Computed values

PBEsol gives C segregant at the Σ3 (112)[1-10] STGB in bcc W (one solute atom per 0.74 nm²) (remark: only its sign in r2SCAN was checked against measurements) a Rice-Wang strengthening energy per solute atom (positive = strengthening, negative = embrittling), solute in its most stable site on either fracture surface of -0.30 eV.
LAK on r2SCAN geometries gives an O atom (bonded to 4 In; 3.24 Å from the defect) at an O vacancy holding one H (charge -1; as H on metal; the missing O was bonded to 4 In; nearest metals In at 1.9 Å, In at 2.2 Å, In at 2.4 Å, In at 2.4 Å and In at 3.4 Å) in In2O3 with an amorphous structure (remark: such values missed their lab check; a learned potential made the glass; it may ionize in a larger cell; metals trap two of the electrons, and in HSE06 such forms are almost never as stable as charge +1; includes a lasting rearrangement of the glass) a ¹⁷O quadrupolar coupling constant C_Q of 1.69 MHz.
RPBE//rev-vdW-DF2 predicts that N2H4 adsorbed on Ru(10-15) with a precoverage of 5.9 C2H5 nm⁻² (1.35 nm² cell) (remark: the same calculation in rev-vdW-DF2 missed its lab check on clean surfaces; the layer has a lower arrangement that the search missed; the search may have missed a lower arrangement of the layer) has an adsorption energy (negative values indicate binding) of 0.16 eV and a ΔΔE_ads vs. clean surface (positive = weaker binding) of 1.35 eV.
r2SCAN+rVV10 gives a rearranged form of α-cristobalite SiO2(101) with NH2, after adsorbing 2.5 HCl per nm² (1.63 nm² cell) (remark: the surface is metastable, as it has a lower form) a number of cleaved back bonds in the supercell of 0.
r2SCAN+rVV10//rev-vdW-DF2 predicts that the surface step HCOOH* + Cl* → HCOO* + HCl* on an Ir(111) slab carrying 7.8 preadsorbed Cl atoms per nm² (1.03 nm² cell) (remark: the same calculation in rev-vdW-DF2 missed its lab check on clean surfaces' barriers; the search may have missed a lower arrangement of the layer) has an activation energy relative to the separately adsorbed reactants of 0.52 eV and an Ea,rev (from separately adsorbed products) of 0.47 eV.
HSE06 gives the zirconium–silicon complex (Zr_Y–Si_Y) in cubic yttrium(III) oxide [Ia-3] (charge +1, spin 1/2, on the Y site with 6 O at a mean 2.28 Å and the Y site with 6 O at a mean 2.28 Å, about C1 symmetry, nucleus: O with 1 Si at 1.66 Å, 2 Y at 2.49 to 2.66 Å and 1 Zr at 2.76 Å, 2.76 Å from the atom with the most spin) (remark: this charge is never the stable one) a PAW-sphere p spin population of the atom of 0.009 electrons.
r2SCAN ΔSCF on r2SCAN+rVV10 geometries predicts that a surface Ga atom (bonded to 5 O; 1.8 Å below the adsorbate-free surface's top heavy atom) beside reacted WF6 (split into F5W (on Ga and O) and F (on Ga)) on bare β-Ga2O3 (010) surface (coverage 0.73 per nm²) (remark: its lab check passed, but had no case like this; the surface is metastable, as it has a lower form; its calibration, in a metal, may not carry over; other products may be lower) has a binding energy Eb of the gallium 2p3/2 level with respect to the vacuum level of the surface without adsorbates (calibrated to one measured line) of 1123.49 eV.
binary-encounter-Bethe (BEB) theory on G0W0 levels//ωB97X-D3(BJ) gives gaseous Ru(MeCp)(NH2) (name: amido(methylcyclopentadienyl)ruthenium) (remark: not checked against measurements) a maximum total electron-impact ionization cross section of 26.2 Å² and an electron energy at the ionization cross section maximum of 70 eV.
RPBE//rev-vdW-DF2 predicts that the loss of one H atom from adsorbed HCOOH to the Mo(321) surface, leaving COOH* and H*, at a CO precoverage of 9.0 per nm² (1.11 nm² cell) (remark: the layer has a lower arrangement that the search missed; the layer rearranges into a higher form than its reference, and a lower one may exist; the search may have missed a lower arrangement of the layer; any barrier to entering the layer is left out) has a saddle-point energy with respect to the gaseous reactant of 0.34 eV.
PBEsol predicts that one adsorbed H atom on an Hf(0001) substrate has a closest Hf separation at the diffusion saddle point (lowest-barrier hop) of 2.02 angstrom, an elevation above the unadsorbed surface's outermost atom at the activated state of the easiest hop of 1.26 angstrom and a Hirshfeld spin moment (absolute value) of the diffusing adatom at the top of the lowest hopping barrier of 0.00 Bohr magnetons.
transition-state theory with Eckart tunneling on PW6B95-D3(BJ)//ωB97X-D3(BJ) gives the gas-phase abstraction reaction of IrH(CO)4 with NH2 to give Ir(CO)4 and NH3 (remark: not checked against measurements; overstated, as the saddle lies below the reactants; strong spin-orbit coupling is left out) a log10 k at 100 °C (high-pressure limit, k in cm³ molecule⁻¹ s⁻¹) of -12.6, a log10 k at 200 °C (high-pressure limit, k in cm³ molecule⁻¹ s⁻¹) of -12.6, a log10 k at 300 °C (high-pressure limit, k in cm³ molecule⁻¹ s⁻¹) of -12.6 and a log10 k at 400 °C (high-pressure limit, k in cm³ molecule⁻¹ s⁻¹) of -12.6.
r2SCAN gives the manganese interstitial in ordered AlSb0.125As0.875 [F-43m] (an ordered alloy) a r_min(Mn–As), charge state q = +2 of 2.52 angstrom, a r_min(Mn–As), charge state q = +1 of 2.49 angstrom and a r_min(Mn–As), charge state q = 0 of 2.50 angstrom.
binary-encounter-Bethe (BEB) theory on Hartree-Fock orbitals with an ωB97M-V threshold predicts that gaseous V(vinyl)4 (name: tetravinylvanadium) (remark: not checked against measurements) has an electron-impact total ionization cross section (TICS) at 8 eV of 0.0314 Å², an electron-impact total ionization cross section (TICS) at 10 eV of 0.160 Å², an electron-impact total ionization cross section (TICS) at 12 eV of 1.44 Å², an electron-impact total ionization cross section (TICS) at 15 eV of 4.16 Å², an electron-impact total ionization cross section (TICS) at 20 eV of 9.00 Å² and an electron-impact total ionization cross section (TICS) at 30 eV of 16.2 Å².
PBEsol on r2SCAN geometries gives amorphous Ni50Ta50 with one Ni atom replaced by La (mean over sites) (remark: not checked against measurements; a learned potential made the glass; only 2 sites gave a value) an E_f of the substitutional defect relative to bulk La and bulk Ni of 3.15 eV.
LAK on r2SCAN geometries predicts that an O atom (bonded to 1 In and 2 Ga; 2.61 Å from the defect) at an O vacancy holding two H (charge +2; as one H on metal and a hydroxyl; the missing O was bonded to 2 Ga and 1 Zn; nearest metals Ga at 1.9 Å, Ga at 2.2 Å, Zn at 2.6 Å, Ga at 3.0 Å and Ga at 3.6 Å) in amorphous 1:4:1 indium-gallium-zinc oxide (remark: such values missed their lab check; a learned potential made the glass) has a ¹⁷O quadrupolar coupling constant C_Q of 4.88 MHz.
HSE06 ΔSCF on r2SCAN+rVV10 geometries gives a C atom (in C8H26HfN4; bonded to 3 H and N; one of 8 alike) of reacted Hf(NMe2)4 (turned into C8H26HfN4 (with H2 from the slab, on O)) on hydroxylated (001) face of monoclinic-phase ZrO2 bearing 7.5 bridging OH groups per square nanometer (coverage 0.93 per nm²) (remark: not checked against measurements; other products may be lower) a carbon 1s core-electron binding-energy shift relative to C bonded to 3 H and N in gaseous Hf(NMe2)4, averaged over 8 such atoms of -0.04 eV.
r2SCAN+rVV10 gives the etch step *Ga + *NH2 + HF(g) → *Ga-F + NH3(g) (HF turning NH2 into NH3; once the site has reacted with 1 HF) on GaN(10-10), with one NH2 on each top Ga and one H on each top N (0.99 nm² cell) a new Ga-F bond length in the product of 1.91 angstrom.
harmonic transition-state theory on optB88-vdW//rev-vdW-DF2 predicts that the reaction Al(CH3)3* → Al(CH3)2* + CH3* on Al-terminated RuAl(100) precovered with 2.5 acac per nm² (1.61 nm² cell, acac: acetylacetonate) (remark: the same calculation in rev-vdW-DF2 missed its lab check on clean surfaces' barriers) has a base-10 logarithm of the per-site reverse rate constant in s⁻¹ at 300 °C and unit coverages of 1.7.
optB88-vdW//rev-vdW-DF2 gives HCHO* on hfac-precovered Rh(111) (1.3 hfac/nm²) (1.57 nm² cell, hfac: hexafluoroacetylacetonate) (remark: the same calculation in rev-vdW-DF2 missed its lab check on clean surfaces) an adsorption energy (negative values indicate binding) of -1.21 eV.
r2SCAN gives an O atom (bonded to 1 In and 2 Ga; 3.47 Å from the defect) at interstitial H (charge -1; as a hydroxyl; nearest metals In at 2.5 Å, Zn at 2.7 Å, Zn at 2.7 Å, In at 3.6 Å and Ga at 3.6 Å) in low-density a-InGaZnO4 (ρ = 4.75 g/cm³) (remark: such values missed their lab check; a learned potential made the glass; metals trap two of the electrons, and in HSE06 such forms are almost never as stable as charge +1) a ¹⁷O quadrupolar coupling constant C_Q of 5.91 MHz and an EFG asymmetry parameter η of 0.36.
rev-vdW-DF2 gives an ordered monolayer of the carboxylic acid C19H38O2 (R-COOH → RCOO* + ½ H2, R = octadecyl) on bare β-Mo2N-type tetragonal W2N(001) (3.64 molecules per nm², 2 per cell) (remark: not checked against measurements; the uncoated surface has a lower, rebuilt form) a monolayer formation energy per molecule from the uncoated substrate and the vapor (negative values favorable) of -4.20 eV and a reaction energy per unit area relative to the uncoated surface and gas-phase molecules (negative = favorable) of -15.3 eV/nm².
PBEsol ΔSCF on HSE06 geometries gives an N atom (bonded to 3 Si at 1.68 to 1.72 Å; 3.4 Å from the defect's centre; 3.8 Å into the amorphous Si3N4 from the other interface) at interstitial H (charge +1; 4.2 Å into the amorphous Si3N4 from the interface) in a stack of Si3N4 on (001) silicon (remark: atoms' shifts narrowly missed their lab check; one small model of the interface) a ΔBE(N 1s) vs. the interior mean of defect-free amorphous Si3N4 of 0.29 eV, an initial-state N 1s CLS vs. the mean line of the defect-free a-Si3N4 interior of 0.12 eV and a total minus initial-state N 1s BE shift, both measured from the mean line inside the amorphous Si3N4 with the defect absent of 0.17 eV.
r2SCAN ΔSCF on r2SCAN+rVV10 geometries predicts that a surface Co atom (bonded to 7 Si, and to Mo of the adsorbate; 0.7 Å below the adsorbate-free surface's top heavy atom) beside intact adsorbed MoCl5 on clean CoSi2(111) surface with Si–Co–Si trilayer termination (coverage 0.91 per nm²) (remark: its lab check passed, but had no case like this; its calibration, in a metal, may not carry over; at best metastable, as a reacted form is lower) has a Co 2p3/2 core-level binding energy relative to EF (calibrated against one experimental peak) of 778.58 eV.
LAK on r2SCAN geometries predicts that an O atom (bonded to 1 In and 2 Ga at 1.86 to 2.20 Å) in amorphous In-Ga-O with In:Ga = 1:2 (defect-free, quenched sample 5) (remark: such values missed their lab check; a learned potential made the glass) has a ¹⁷O quadrupolar coupling constant C_Q of 3.77 MHz.